Calculated properties

r²SCAN predicts that Ba₅Mg₆ in P6̄m2 has a density of 3.103 g/cm³, a mean distance to the nearest neighbour of 3.492 Å, a lattice constant a of 6.510 Å, a lattice constant c of 12.14 Å and a mean distance from the Mg site to its first shell of neighbours of 3.483 Å. r²SCAN predicts that AgAlSTe in Cc (P1 order with 67% unlike pairs) has a density of 4.785 g/cm³ and a mean distance to the nearest neighbour of 2.432 Å. HSE06 gives RbLiMoO₄ in P6₃ a density of 3.243 g/cm³, a mean distance to the nearest neighbour of 1.949 Å, a lattice constant a of 5.582 Å, a lattice constant c of 9.577 Å and a mean distance from the Mo site to its 4 nearest neighbours of 1.755 Å. r²SCAN predicts that HfAuGa in P-62m has a density of 13.65 g/cm³, a mean distance to the nearest neighbour of 2.733 Å, a lattice constant a of 7.471 Å, a lattice constant c of 3.362 Å and a mean distance from the Au site to its 9 nearest neighbours of 2.795 Å. r2SCAN+D3(BJ) gives C₈H₆Se₂ in P2₁/c a density of 2.241 g/cm³, a mean distance to the nearest neighbour of 1.216 Å, a lattice constant a of 9.172 Å, a lattice constant b of 5.788 Å, a lattice constant c of 7.859 Å and a β of the conventional cell of 112.5 °. HSE06 predicts that Cs₃NaSe₄ in Immm has a density of 3.795 g/cm³, a mean distance to the nearest neighbour of 2.947 Å, a lattice constant a of 5.570 Å, a lattice constant b of 6.039 Å, a lattice constant c of 19.19 Å and a mean distance from the Se site to its 2 nearest neighbours of 2.658 Å. r2SCAN+D3(BJ) gives V₂TiWS₈ in Pmm2 a density of 4.560 g/cm³, a mean distance to the nearest neighbour of 2.369 Å, a lattice constant a of 3.199 Å, a lattice constant b of 12.05 Å, a lattice constant c of 5.574 Å and a mean distance from the W site to its 6 nearest neighbours of 2.399 Å. r²SCAN gives Ir3Ge4 in R-3m a density of 12.33 g/cm³, a mean distance to the nearest neighbour of 2.484 Å, a lattice constant a of 3.857 Å, a lattice constant c of 27.21 Å and a mean distance from the Ge site to its first shell of neighbours of 2.604 Å. HSE06 gives Rb₃KCu₂Sb₂ in Pm a density of 3.870 g/cm³, a mean distance to the nearest neighbour of 3.086 Å, a lattice constant a of 6.622 Å, a lattice constant b of 6.504 Å, a lattice constant c of 6.966 Å and a β of the conventional cell of 107.7 °. r2SCAN+rVV10 gives Mo₂TiSe₃Te₃ in P3m1 a density of 6.763 g/cm³, a mean distance to the nearest neighbour of 2.639 Å, a lattice constant a of 3.511 Å, a lattice constant c of 19.77 Å and a mean distance from the Mo site to its 6 nearest neighbours of 2.613 Å. r²SCAN gives La₃Co₂O₇ in I4/mmm a density of 7.285 g/cm³, a mean distance to the nearest neighbour of 2.099 Å, a lattice constant a of 3.812 Å, a lattice constant c of 20.29 Å and a mean distance from the Co site to its 6 nearest neighbours of 1.958 Å. HSE06 predicts that Y₂S₂Se in Imm2 has a density of 3.954 g/cm³ and a mean distance to the nearest neighbour of 2.735 Å.